| compound | space group | system | theory | remark | quadrupole interaction constant eQV_zz/h for zirconium-91 [MHz] | Voronoi spin population of the atom [electrons] |
|---|---|---|---|---|---|---|
| monoclinic zirconium(IV) oxide | No. 14 | C_O-Si_Zr complex, charge -1, spin 1/2, on the O site with 4 Zr at a mean 2.21 Å, about C1 symmetry, nucleus: Zr with 6 O at 2.07 to 2.31 Å and 1 C at 2.57 Å, 2.57 Å from the atom with the most spin | DD-PBE0 on HSE06 geometries | this charge is never the stable one | -30.5 | 0.017 |